Calculated properties

With GGA-PBEsol, we obtain for a monoclinic In₂Al₂N₃As(010) slab in Cm (slab thickness = 7.0 Å) an electron affinity χ of 4.33 eV.
With GGA-PBE, we obtain for a monoclinic NbReSi₄(100) slab in C2/m (slab thickness = 11.9 Å) a mean distance to the closest neighbouring atom of 2.531 Å, a slab thickness between the outermost nuclei of 10.85 Å and a shortest interatomic distance of 2.421 Å.